## hydroxylated monoclinic HfO2(001), with 7.6 bridging OH per nm², band of the antisymmetric Hf-O stretch of O bonded to three Hf (mixed with the skeletal bend at Hf bonded to six O; skeletal bend at Hf bonded to seven O; the higher in wavenumber of 2 such; one mode per cell) at the reacting site before the step O-H* + O-HfCl3* → (O)2HfCl2* + HCl (earlier: HfCl4 binds at O-H and loses Cl as HCl; one surface proton had also moved), 1.1 nm² cell
rev-vdW-DF2 results
mean length of the bonds involved in the stretch: 2.108 Å

## an adlayer of EtCp on Rh(100), 1.82 nm² cell
rev-vdW-DF2 results
surface work function at 2.2 adsorbates/nm²: 3.82 eV
average net Bader charge on each adsorbate at 2.2 nm^-2: -0.28 e
surface work function at 2.8 adsorbates/nm²: 3.71 eV
average net Bader charge on each adsorbate at 2.8 nm^-2: -0.31 e

## m-HfO<sub>2</sub>(010) clad between Mo(110) electrode layers, Hf atom (bonded to 6 O at 1.99 to 2.63 Å; bonded to the added O; 2.5 Å into the monoclinic HfO2(010) from the electrode's outer plane) at interstitial O (1.5 Å outside the electrode's outer plane) in a stack
r2SCAN ΔSCF results
remark: atoms' shifts narrowly missed their lab check; one small model of the interface; a final state screened by an electron from the metal, up to 1 eV under the poorly screened one; the oxide's binding energies are probably too high
Fermi-referenced Hf 4f binding energy of the solid minus the vacuum-referenced value for HfF<sub>4</sub> gas: -8.77 eV

## unpassivated germanium (100) in the p(2×2) tilted-dimer structure, C atom (in C6H18N3Sn; bonded to 3 H and N; one of 6 alike) of reacted Sn(NMe2)4 (split into C6H18N3Sn (on Ge) and C2H6N (on Ge)), adsorbed at an areal density of 0.78/nm²
HSE06 ΔSCF on r2SCAN+rVV10 geometries results
remark: not checked against measurements; other products may be lower
C 1s core-level shift relative to C bonded to 3 H and N in gas-phase Sn(NMe2)4: -0.60 eV

## Mo atom dissolved interstitially in amorphous MgSiO<sub>3</sub>, in the 0 charge state, mean over the most stable site of each cell
r2SCAN results
remark: a learned potential made the glass
electrons lost by Mo according to Bader charge analysis: 0.56 e
total magnetization: 4 μ_B

## Br⁺ fragment ion production via e⁻ + CoBr(CO)<sub>3</sub> → Co(CO)<sub>3</sub> + Br⁺ + 2e⁻ in the gas phase
CCSD(T)//ωB97X-D3(BJ) results
remark: not checked against measurements; some of this molecule's thresholds have a large triples correction; a ground state's spin is unsure; spin-contaminated
thermochemical threshold E<sub>th</sub>(0 K): 14.64 eV

## 3C-SiC (space group F-43m), hydrogen–carbon complex (H<sub>i</sub>–C<sub>Si</sub>), 3C polytype, charge 0, C3v symmetry, atom: the defect's C, with 3 C and 1 H as neighbours
r2SCAN results
on-site IFC along the stiffest principal axis (rest of the lattice fixed): 25.9 eV/Å²
on-site IFC (intermediate axis, other atoms fixed): 25.8 eV/Å²
on-site IFC (softest axis, other atoms fixed): 11.2 eV/Å²

## α-Al<sub>2</sub>O<sub>3</sub> (space group R-3c), silicon–gallium complex (Si<sub>Al</sub>–Ga<sub>Al</sub>), charge state +1, C1 symmetry
HSE06 at r2SCAN's lattice results
average distance between the defect Si atom and 3 neighboring O atoms: 1.761 Å

## Ge at the coincidence interface between Ru(0001) and β-Si<sub>3</sub>N<sub>4</sub>(0001), solute occupying the most compressed Ru site, one per 1.58 nm², surface cells matched 25:3, rotated by 30°, Si<sub>3</sub>N<sub>4</sub> strained 2.6% and 2.6%
r2SCAN results
remark: not checked against measurements; an idealized interface, with no sites tried inside the Si3N4
segregation energy ΔE<sub>seg</sub> from a bulk Ru substitutional site (negative if bound): 0.10 eV

## migration of the N atom deeper into Al<sub>3</sub>Ti at its Al-terminated (110) surface, N coverage 1.4 × 10¹⁴ cm⁻², on-surface → subsurface (to 2.15 Å depth), lowest-energy site for each
rev-vdW-DF2 + harmonic transition-state theory results
remark: not checked against measurements
decadic logarithm of the 200 °C rate coefficient in s⁻¹: 3.4
decadic logarithm of the 300 °C rate coefficient in s⁻¹: 5.1
decadic logarithm of the 400 °C rate coefficient in s⁻¹: 6.3

## a-In–Ga–Zn–O with cation ratio In:Ga:Zn = 5:1:3, O atom (bonded to 2 In and 1 Ga at 1.80 to 2.19 Å), melt-quench model no. 6, without defects
HSE06 on r2SCAN geometries results
remark: such values missed their lab check; a learned potential made the glass
¹⁷O quadrupole coupling constant (C_Q): 6.27 MHz

## a-GaZnO (Ga:Zn = 2:1), H atom (neighbours Ga at 1.65 Å (which has 3 O), Ga at 1.90 Å (4 O); nearest O at 2.45 and 2.47 Å) at an O vacancy holding one H (charge -1; as H on metal; the missing O was bonded to 2 Ga and 2 Zn; nearest metals Ga at 1.6 Å, Ga at 2.1 Å, Zn at 2.4 Å, Zn at 3.3 Å and Zn at 3.4 Å)
HSE06 on r2SCAN geometries results
remark: such values missed their lab check, which had only other elements; a learned potential made the glass; metals trap two of the electrons; includes a lasting rearrangement of the glass
²H C_Q: 0.064 MHz
quadrupolar asymmetry parameter η<sub>Q</sub>: 0.29